La6P3As2Bi [C2/m] | HSE06 | computed occupied-unoccupied gap 0.000 eV
ilmenite-type MgGeO3, Nb(Ge) center, site fraction 1/8 | CAM-B3LYP | computed occupied-unoccupied gap 5.081 eV | total spin magnetic moment of the cell 1 Bohr magnetons | maximum local spin moment 0.746 Bohr magnetons
hexagonal BaCaAs2 [P-6m2], Ge(As) center, site fraction 1/16 | PBEsol+D3 (remark: doubtful: the moment doesn't fit the electron count, so bands are partly filled on this k-mesh) | computed occupied-unoccupied gap 0.000 eV
trigonal InAl5Sb6 [P3m1], neutral V(Sb) center (site 4 of 6), 48-site supercell | HSE06 | computed occupied-unoccupied gap 0.000 eV
monoclinic Ba2CaUO6 [P2_1/c], neutral Ba(U) center, 40-site supercell | HLE16 | computed occupied-unoccupied gap 0.079 eV
KMgH9C2O10 [P-1], neutral O interstitial, 46-atom cell | DD-r²SCANH | computed occupied-unoccupied gap 7.617 eV | total spin magnetic moment of the cell 2 Bohr magnetons | maximum local spin moment 1.755 Bohr magnetons
monoclinic In3GaP4 [Pm], Ru(Ga) center, site fraction 1/4 | r²SCAN+rVV10 | computed occupied-unoccupied gap 0.000 eV
orthorhombic C3N [Cmmm], neutral V(N) center, 32-site supercell | sX-LDA | computed occupied-unoccupied gap 0.161 eV | total spin magnetic moment of the cell 3 Bohr magnetons
trigonal InSb [P3m1], C(Sb) center, site fraction 1/18 | HSE06 | computed occupied-unoccupied gap 0.000 eV
triclinic Sn2SiGe3 [P1] | TM | computed occupied-unoccupied gap 0.000 eV
rhombohedral Mo8Ga40Ge [R-3], neutral V(Ga) center (site 7 of 8), 49-site supercell | PBEsol | computed occupied-unoccupied gap 0.000 eV
monoclinic ZrCl2I2 [P2/c], neutral V(I) center, 30-site supercell | HSEsol | computed occupied-unoccupied gap 1.473 eV | total spin magnetic moment of the cell 1 Bohr magnetons | maximum local spin moment 0.402 Bohr magnetons
triclinic Hg5ZnSeTe5 [P1], As(Te) center (site 4 of 5), site fraction 1/15 | LDA | computed occupied-unoccupied gap 0.000 eV
tetragonal BaH5O3Br [P4/nmm], S(Br) center, site fraction 1/4 | DD-RSH-CAM | computed occupied-unoccupied gap 3.788 eV | total spin magnetic moment of the cell 1 Bohr magnetons | maximum local spin moment 0.880 Bohr magnetons
tetragonal In4PAsSb2 [P-4m2], Ge(Sb) center, site fraction 1/8 | LDA | computed occupied-unoccupied gap 0.000 eV
trigonal In4Al2P3As3 [P3m1], neutral P(Al) center (site 1 of 2), 48-site supercell | PBEsol | computed occupied-unoccupied gap 0.000 eV
orthorhombic SrAg2SiTe4 [I222], In(Si) center, site fraction 1/4 | HSE06 | computed occupied-unoccupied gap 0.000 eV
Na3VBr6 [C2], neutral Na vacancy (site 2 of 3), 30-atom cell | HSEsol | computed occupied-unoccupied gap 0.901 eV | total spin magnetic moment of the cell 5 Bohr magnetons | maximum local spin moment 1.905 Bohr magnetons
orthorhombic Cd4SeTe3 [Amm2], Ga(Cd) center (next to 4 Te), with 25% gallium | LDA+SOC | computed occupied-unoccupied gap 0.000 eV
Ti4AlN3 MAX phase, S(N) center (site 2 of 2), with 4.17% sulfur | HSE06 | computed occupied-unoccupied gap 0.000 eV
Y2BiSbO8 [Cmmm] | HSEsol | computed occupied-unoccupied gap 1.783 eV
SC16 GaAs, P(As) center, site fraction 1/16 | PBEsol | computed occupied-unoccupied gap 0.000 eV
La2PbI2 [R-3m] | LDA | computed occupied-unoccupied gap 0.136 eV
monoclinic Cu2CdSnSSe3 [Cm], Bi(Se) center (site 2 of 2), site fraction 1/12 | r²SCAN | computed occupied-unoccupied gap 0.000 eV